Sr4Zn3F14 (P-62m) by r2SCAN + SOC => SOC-induced valence-band spin splitting 0.00 meV, spin-splitting energy ΔE (CB) 0.00 meV
C9H14BrCl3 (P-1) by r2SCAN + SOC => SOC-induced valence-band spin splitting 0.00 meV, coefficient α of the SOC-induced valence-band spin splitting 0.00 eV Å, spin-splitting energy ΔE (CB) 0.00 meV, CB spin-splitting coefficient α 0.00 eV Å